Calculated properties

Na₂CuAsSe₄ (I4̄2m) was studied in HISS, where its average electron effective mass equals 0.47 m0. ScClI₂ (Cm) was studied in rVV10, where its maximum zone-centre vibrational frequency of the computational cell equals 411.2 cm^-1.